DFT results

With HSE06-D3(BJ)//r2SCAN+rVV10 with a ωB97M-V cluster correction, we obtain for the reaction Cl* + H* → HCl(g) (recombinative desorption) at the two atoms of one dimer (Si-Cl and Sn-H) on Si(001)-(2×1):H surface, apart from the reacting sites (2.36 nm² supercell) (remark: not checked against measurements) a ΔE to the non-interacting products (reaction energy) of 2.42 eV, a ΔE_rxn (adsorbed products, before desorption) of 2.06 eV and an energy required to desorb the gaseous product of 0.36 eV.

With PBEsol ΔSCF on r2SCAN geometries, we obtain for Sc on Hf's site in HfZrO4 (space group Pc) (polar orthorhombic phase, Hf and Zr in alternate (001) planes, charge -1, atom: O with 2 Zr at 2.10 to 2.24 Å, 1 Hf at 2.19 Å and 1 Sc at 2.19 Å, 2.2 Å from the defect) (remark: such values missed their lab check) an O 1s binding energy shift with respect to the corresponding site in the pristine bulk of -0.41 eV and an O 1s XPS chemical shift vs. the mean of all oxygen sites in the defect-free crystal of -0.18 eV.

Calculations on Si–N bond rupture upon NH3 attack on the silicon nitride model compound SiF3-NHSiH3 in aqueous media (plus 3 explicit H2O, etchant conc. 1 M, proceeding associatively) with r2SCAN-D4/SMD//B3LYP-D4 (remark: this method missed its lab check; no saddle was found, so a constrained structure stands in for it; in ωB97M-V/SMD it lies below a neighboring minimum, so is no barrier from that side) yield a first transition-state free energy with respect to infinitely separated reactants (silicon–oxygen bond formation and hydrogen transfer, 25 °C) of 25.7 kJ mol⁻¹.

Calculations on the MoSF + F channel of gas-phase MoSF2 dissociation with r2SCAN-D4//ωB97X-D3(BJ) (remark: not checked against measurements) yield a dissociation energy at 0 K of 5.42 eV.

Calculations on GaN (wurtzite), Y content 33.3% of cation sites ((0001) thin film, in-plane biaxial strain +3%, one Ga32Y16N48 quasirandom supercell, homogeneous ferroelectric switching along the path through the planar h-BN-like configuration) with r2SCAN+rVV10 yield a half the switched polarization along c of 90.4 μC/cm2, a mean anion travel with respect to the cation sublattice of 0.976 Å and an anion effective charge Z_eff averaged over its displacement of -3.15 e.

Calculations on a Hf atom (in C6H18HfN3; bonded to 3 N, and to 3 O of the surface) of the adsorbed product of the step Hf(NMe2)4 → Hf(NMe2)3* + NMe2* on clean (-111) face of HfO2 in the monoclinic phase (surface coverage 0.76 nm⁻²) with PBEsol ΔSCF on r2SCAN+rVV10 geometries (remark: its lab check passed, but had no case like this; the product may have lower forms; less sure for a transition metal in a compound) yield a Hf 4f7/2 CLS relative to the substrate component of -0.41 eV.

With ωB97X-D3(BJ), we obtain for gaseous Zr(NCO)(OMe)3⁻ (doublet, anion of: (isocyanato)trimethoxozirconium) a max. bond angle O-Zr-O of 145 deg.

With ωB97M-V//PBE0-D3(BJ), we obtain for the gas-phase reaction Co(MeCp)2 + H2O → Co(MeCp)(OH) + MeCpH (remark: not checked against measurements; a ground state's spin is unsure; the products need a change of spin; the barrier from the reactants' complex may be much higher) a single-step enthalpy of the transition state relative to separated reactants at 298 K of 115.2 kJ mol⁻¹, a one-step Gibbs free energy barrier at 298 K and 1 bar relative to the separated reactants of 157 kJ mol⁻¹, a one-step Gibbs free energy barrier at 500 K and 1 bar relative to the separated reactants of 188 kJ mol⁻¹ and a one-step Gibbs free energy barrier at 700 K and 1 bar relative to the separated reactants of 219 kJ mol⁻¹.

With PBE0-D3(BJ)//ωB97X-D3(BJ), we obtain for the gas-phase dissociative ionization e⁻ + BCl2(dmp) → BCl2⁺ + dmp + 2 e⁻ (dmp: 3-dimethylaminopropyl) (remark: not checked against measurements) a 0 K thermochemical threshold energy of 12.68 eV.

With r2SCAN+rVV10, we obtain for one K atom on free-standing monolayer h-BN with a six-atom hole (one ring) (where it lands) (remark: this method missed its lab check) an out-of-plane distance from the center plane of the sheet of 0.22 Å.

Calculations on a freestanding 1.34-nm-thick (110)-oriented thin film of Mo (molybdenum) (space group Im-3m, cubic) (6-layer slab at 300 K, current in the [1-1-1] direction) with PBEsol on rescaled r2SCAN geometries (remark: not checked against measurements) yield a ballistic-limit G/W (chemical potential shift Δμ = -0.2 eV) of 23.3 G₀/nm, a ballistic-limit G/W (chemical potential shift Δμ = -0.1 eV) of 23.8 G₀/nm, a ballistic-limit G/W (chemical potential shift Δμ = +0.1 eV) of 26.2 G₀/nm and a ballistic-limit G/W (chemical potential shift Δμ = +0.2 eV) of 28.1 G₀/nm.

Calculations on the etch step (*O)3Si(NH2) + HF(g) → (*O)2SiF(NH2) + *OH (HF breaking the Si-O back bond) on α-cristobalite SiO2(101) surface with 4.9 single silanols/nm² (cell area 1.63 nm²) with r2SCAN+rVV10 yield a Si-F distance at the transition state (a bond that the reaction forms) of 1.93 Å, a O-H distance at the transition state (a bond that the reaction forms) of 1.11 Å, a fluorine–hydrogen separation in the transition state for the bond that breaks of 1.27 Å, a silicon–oxygen separation in the transition state for the bond that breaks of 1.79 Å and a lower limit for the imaginary reaction-coordinate frequency of the activated complex of 485 cm^-1.

Calculations on interstitial N at the coincidence interface of tetragonal MoSi2(110) with Ti(0001) (A = 0.71 nm² per solute, coincidence lattice of 4:9 surface meshes, azimuthal rotation 0.1°, Ti strained by 2.8% and 2.5%) with RPBE (remark: the same calculation in r2SCAN missed its lab check; an idealized interface, with no sites tried inside the Ti; the conductor would break within itself first) yield a Rice-Wang change in cleavage work per impurity atom (negative when embrittling), impurity left on the Ti side of the cleaved interface of -0.75 eV.

Calculations on the gas-phase reaction e + Pt(C2H4)(CO)3 → CO⁺ + Pt(C2H4)(CO)2 + 2e with PBE0-D3(BJ)//ωB97X-D3(BJ) (remark: not checked against measurements) yield a 0 K thermochemical threshold energy of 14.26 eV.

Calculations on the recoil ejection of Si(NH2) from the surface of β-Si3N4(0001) covered with NH2 (6.0 nm⁻²) and NH (6.0 nm⁻²) (COM kick to Si(NH2) along the outward normal, E_recoil = 22.62 eV, 3 Si-N bonds to slab, group's Si at depth 2.27 Å from topmost atom, A_cell = 1.50 nm², T = 0 K, one run) with r2SCAN molecular dynamics yield a magnetization integrated over the atomic spheres of the Si(NH2) at 5.4 fs of 0.00 μ_B, a magnetization integrated over the atomic spheres of the Si(NH2) at 10.84 fs of 0.00 μ_B, a magnetization integrated over the atomic spheres of the Si(NH2) at 17.65 fs of 0.00 μ_B, a magnetization integrated over the atomic spheres of the Si(NH2) at 25.56 fs of 0.32 μ_B, a magnetization integrated over the atomic spheres of the Si(NH2) at 35.01 fs of 0.14 μ_B and a magnetization integrated over the atomic spheres of the Si(NH2) at 45.03 fs of 0.01 μ_B.

Calculations on the reaction Si-O + H2O → Si-OH + H-O of one molecule with one Si-O bond in B- and P-doped silica glass with B:P:Si = 3:2:14 (simulated as Si28B6P4O75) (average of 3 typical bonds) with PBE0-D3(BJ) on r2SCAN+rVV10 geometries (remark: barely checked against measurements; the glass is a bond-switching model; probably about 0.2 eV too low, to judge by coupled cluster on molecules; at some sites a higher saddle may lie on the way) yield a ΔE‡ (relative to the separated gas molecule and glass) of 1.38 eV.

Calculations on the gas-phase ligand exchange MoOF4 + BH3 → MoH(O)F3 + BH2F with PW6B95-D3(BJ)//ωB97X-D3(BJ) (remark: not checked against measurements) yield a molar reaction enthalpy ΔrH at T = 298 K of -42.1 kJ mol⁻¹.

Calculations on the removal of one surface atom as SnF4(g) on fluorinated rutile SnO2(110) (4.7 terminal F/nm², 4.7 bridging F/nm²) after replacement of 3.1 O/nm² with 2 F each (1.29 nm² supercell) with RPBE//r2SCAN+rVV10 (remark: not checked against measurements; a rebuilt layer, which a real surface needn't reach; an upper bound; sensitive to the slab's thickness) yield a lowest removal energy found among the sites, with any ligands supplied by the surface of -0.28 eV.

With transition-state theory on CCSD(T)//PBE0-D3(BJ) with Lindemann falloff, we obtain for the gas-phase reaction SiCl3OCH(CH3)2 → CH3CHCH2 + SiCl3OH (remark: the same calculation in ωB97M-V missed its lab check on main-group rates) a log10 of the first-order rate constant in s⁻¹ at 300 °C under 100 Pa of N2 of -7.3.

With LAK + Landauer transport, we obtain for bcc-W(110)/Ta3SiN2/bcc-W(110) with a roughly 10 Å melt-quenched Ta3SiN2 layer (lowest-energy structure of 3 small-cell samples, stack written from bottom to top, close-packed directions parallel) (remark: the same calculation in r2SCAN missed its lab check on sharp joins of pure metals; a learned potential made the glass) a specific resistance of 4.69 fΩ m², a mean electron reflectance of 76.7 % and a ballistic Landauer conductance per unit area of 0.1633 ×10¹⁵ S/m².

With ωB97M-V/SMD//B3LYP-D4, we obtain for the second activated complex formed as F⁻ breaks the Si–Ge bond of SiH(OH)2-GeH3 (a cluster mimicking SiGe) in aqueous solution (3 further explicit waters, etchant at 1 mol/L, associative path; at this point: Si-Ge breaks) a bond order (Wiberg) of the Si–Ge linkage to the departing fragment of 0.34, an intrinsic atomic orbital partial charge on the central silicon atom of 1.60 e and an IAO partial charge of the leaving germanium atom of -0.29 e.

Calculations on the reaction Si-O + H2 → Si-H + H-O of one molecule with one Si-O bond in OSG (SiCOH) with one methyl group per Si atom (modeled as Si22C22O33H66) (at the top of the barrier, where Si bonded to 3 O and 1 C is attacked and O bonded to 2 Si (bond angle 132°) leaves, for one 1.63 Å bond chosen for a low TS) with r2SCAN+rVV10 (remark: the glass is a bond-switching model) yield an imaginary normal-mode frequency with the remainder of the glass matrix immobilized of 863 cm^-1, a Si···O separation of the attacked centre and the leaving atom of 1.81 Å, a Si–H attack distance (target atom to the attacking atom of the molecule) of 1.74 Å, a distance of the transferred hydrogen from the incoming molecule's attacking hydrogen of 1.25 Å and a leaving O–transferred H separation of 1.07 Å.

Calculations on the gas-phase reaction W(CO)5(OH2) → W(CO)5 + H2O with CCSD(T)//PBE0-D3(BJ) yield an enthalpy of bond dissociation at 298 K of 86.5 kJ mol⁻¹.

With DLPNO-CCSD(T)/CBS//B3LYP-D4 plus ωB97M-V/SMD solvation, we obtain for OH⁻ attack on a GeH2(SiH3)-SiH3 cluster representing SiGe with Ge–Si bond rupture in aqueous medium (with 3 extra water molecules treated explicitly, 1 mol L⁻¹ etchant, direct pathway involving no adduct) (remark: this method missed its lab check; ωB97M-V's barriers for Ge and SiGe are far above those from measured etch rates) a Gibbs energy of activation at 25 °C taken as the largest increase from the reactants or any preceding minimum of 127.1 kJ mol⁻¹ and a log₁₀(k_TST/s⁻¹) per bond (25 °C, [etchant] = 1 M) of -9.5.

With DD-r2SCAN, we obtain for the tungsten interstitial in 4H-silicon carbide (total magnetic moment 1 μB for q = +1 and 0 μB for q = 0) a ΔQ in the one-dimensional configuration coordinate diagram (+1/0) of 1.40 amu^½ Å and a maximum atomic displacement between charge states +1 and 0 of 0.10 Å.

With r2SCAN, we obtain for the 48 Zn atoms in a-In-Zn-O (cation ratio In:Zn = 1:2) (defect-free quenched configuration #2) (remark: such values missed their lab check; a learned potential made the glass) a site-averaged absolute value of C_Q for ⁶⁷Zn (all Zn sites) of 22.1 MHz, a ⟨abs(C_Q)⟩ of ⁶⁷Zn over the 39 sites with 4 Zn–O bonds each of 22.2 MHz and a ⟨abs(C_Q)⟩ of ⁶⁷Zn over the 7 sites with 5 Zn–O bonds each of 13.4 MHz.

With rev-vdW-DF2, we obtain for an adlayer of CO on Al/Co-terminated CoAl(110) (0.91 nm² cell) (remark: not checked against measurements; at best metastable in rev-vdW-DF2; a forced packing, past saturation) a mean adsorption energy per adsorbate at 15.4 per nm² (negative values mean binding) of -1.00 eV.

With harmonic transition-state theory on RPBE//rev-vdW-DF2, we obtain for the reaction Co(EtCp)2* → Co(cyclo[C(CHCH3)CHCHCHCH])(EtCp)* + H* on Si-terminated CoSi2(111) (remark: the barrier may be too low, as DFT didn't follow the whole path) a log₁₀ of the forward rate constant kf (s⁻¹) at 200 °C of -2.3, a log₁₀ of the forward rate constant kf (s⁻¹) at 300 °C of 0.3, a log₁₀ of the forward rate constant kf (s⁻¹) at 400 °C of 2.2, a log10 of the reverse rate coefficient in s⁻¹ per surface site at 300 °C, for unit coverages of the reacting species of 2.6 and a log₁₀ of the surface reaction probability per collision from the gas phase at 300 °C of -15.1.

With PBEsol ΔSCF on r2SCAN geometries, we obtain for a Ta atom (bonded to 5 C at 2.16 to 2.29 Å and 1 Hf at 3.08 Å; in the electrode's outer plane) in a stack of TaC(001)/monoclinic HfO2(001)/TaC(001) (remark: atoms' shifts narrowly missed their lab check; one small model of the interface) a Ta 4f binding-energy shift from gaseous TaF5 (Fermi-level reference for the solid, vacuum-level reference for the gas) of -11.95 eV, a ΔBE (Ta 4f, vs. electrode-interior mean) of -0.35 eV, a ΔEB(Ta 4f, initial state) relative to the electrode interior mean of -0.35 eV and a final-state relaxation contribution to the Ta 4f binding-energy shift with respect to the average line inside the electrode of 0.00 eV.

With r2SCAN + Boltzmann transport with a constant mean free path, we obtain for SrAu3Ge (space group P4/nmm) (r2SCAN structure) (remark: not checked against measurements) a transverse ordinary magnetoresistance Δρ/ρ0 (three-axis mean, B × mean free path = 100 T·nm) of 2.2 %, a transverse ordinary magnetoresistance Δρ/ρ0 (three-axis mean, B × mean free path = 1000 T·nm) of 54 %, a longitudinal orbital MR (three-axis average, field × mean free path = 100 T nm) of 1.0 % and a longitudinal orbital MR (three-axis average, field × mean free path = 1000 T nm) of 22 %.

With rev-vdW-DF2, we obtain for the reaction Ru(CH2CHCH2)2(cod)(g) + 3 CH3CH(CH3)OH(g) → Ru(s) + 3 CH3C(CH3)O(g) + 14/3 CH3CHCH2(g) (cod: 1,5-cyclooctadiene) (remark: this method missed its lab check, putting depositions too far uphill) a ΔE_elec of reaction of 0.82 eV, a ΔG at 200 °C with each gas at 1 bar of -3.51 eV, a ΔG at 300 °C with each gas at 1 bar of -4.32 eV and a ΔG at 400 °C with each gas at 1 bar of -5.13 eV.

With r2SCAN+rVV10//rev-vdW-DF2, we obtain for the reaction SiI3CH3* → SiI2CH3* + I* on Si-terminated Mo3Si(110) (remark: the same calculation in rev-vdW-DF2 missed its lab check) an ETS − EIS, with the adsorbed reactant as initial state of 0.14 eV and a transition-state energy relative to the gas-phase reactant of -1.95 eV.